First-principles data

At the DFT-HSE06 level, Fe2PdMnCo5 (Cm) (remark: doubtful: it includes the strain energy of another functional's geometry) shows a formation energy of 0.00 eV per atom. According to DFT-HSE06, NiAl5 (P4/mmm) (remark: doubtful: it includes the strain energy of another functional's geometry) has a formation energy of -0.22 eV per atom. At the HSE06+D3(BJ) level, NbOBrI2 (C2) shows a formation energy of -1.44 eV per atom. At the SG4 level, Ba2Ag2AsSb (P-6m2) (remark: doubtful: it includes the strain energy of another functional's geometry) shows a formation energy of -0.76 eV per atom. According to DFT-PBEsol, Sr6RhSb2 (P-62m) has a formation energy of -0.62 eV per atom. According to DFT-PBEsol, HfTiFeIr (F-43m) has a formation energy of -0.61 eV per atom. According to rSCAN, Pd2GaS3 (Cm) (remark: doubtful: it includes the strain energy of another functional's geometry) has a formation energy of -0.52 eV per atom. At the N12 level, Y6Al2C (Fm-3m) (remark: doubtful: it includes the strain energy of another functional's geometry) shows a formation energy of -0.31 eV per atom. According to PET-OMat-S (machine-learned potential), Sc8InS4 (I4/m) has a formation energy of -1.19 eV per atom. According to rMS-RPBEl, Ag3InTiSe4 (P-43m) has a formation energy of -0.42 eV per atom. According to DFT-PBEsol, La5PbSiO12 (C2) has a formation energy of -2.87 eV per atom. At the SevenNet-0 (machine-learned potential) level, CoPtCu (P4mm) shows a formation energy of -0.04 eV per atom.